{"formula": "orthorhombic Al4Sn9Sr7", "sg": "Fmm2, #42", "xc": "DFT-r2SCAN", "strontium 4d density of states at the Fermi energy per eV per strontium atom": 0.40, "aluminum 3p density of states at the Fermi energy per eV per aluminum atom": 0.20, "tin 5s density of states at the Fermi energy per eV per tin atom": 0.050, "tin 5p density of states at the Fermi energy per eV per tin atom": 0.26}
{"formula": "monoclinic C2TeY2", "sg": "C2/c, #15", "xc": "DFT-r2SCAN", "shear modulus G [GPa]": 38.6, "Young's modulus E [GPa]": 99.3, "Poisson's ratio": 0.29, "crystal density [g/cm³]": 5.41, "incompressibility K [GPa]": 77.5, "elastic anisotropy (universal index)": 1.2}
{"formula": "monoclinic BaRh4S8", "sg": "C2/m, #12", "xc": "DFT-r2SCAN", "V/N [Å³ per atom]": 18.3}
{"formula": "orthorhombic CrGa2Ti8", "sg": "Immm, #71", "xc": "DFT-r2SCAN", "Drude plasma energy ħΩ_p [eV]": 1.68, "r.m.s. Fermi speed [×10⁵ m/s]": 1.56, "interconnect figure of merit ρλ [×10⁻¹⁶ Ω m²]": 28.7, "lowest free-carrier plasma energy [eV]": 1.37, "largest intraband plasma frequency [eV]": 2.00, "resistivity–mean free path product along the best axis [×10⁻¹⁶ Ω m²]": 20.7}
{"formula": "MnFeIrAl", "sg": "F-43m", "xc": "DFT-r2SCAN", "magnitude of the Mn spin magnetic moment with spin-orbit coupling [μ_B]": 3.43, "magnitude of the Fe spin magnetic moment with spin-orbit coupling [μ_B]": 2.20}
{"formula": "C16H15NO4", "sg": "P-1", "xc": "r²SCAN+rVV10", "H–O nearest-neighbor distance [Å]": 1.02, "C–H nearest-neighbor distance [Å]": 1.08, "C–O nearest-neighbor distance [Å]": 1.24, "C–N nearest-neighbor distance [Å]": 1.29, "C–C nearest-neighbor distance [Å]": 1.38}
{"formula": "tetragonal zinc germanium arsenide (ZnGeAs2)", "sg": "P-4m2, #115", "xc": "DFT-r2SCAN", "reflectance at a wavelength of 450 nm [%]": 35, "reflectance at a wavelength of 550 nm [%]": 33, "reflectance at a wavelength of 633 nm [%]": 33, "reflectance at a wavelength of 650 nm [%]": 33}
{"formula": "triclinic H4RbRh", "sg": "P-1, #2", "xc": "DFT-r2SCAN", "ΔE_f [eV/atom]": -0.25}